First-principles data

- Sb3ScY2 [C2/m]: r²SCAN+rVV10 V/N 28.1 Å³ per atom
- Ce2Na3PaS6 [C2/m]: DFT-r2SCAN V/N 24.5 Å³ per atom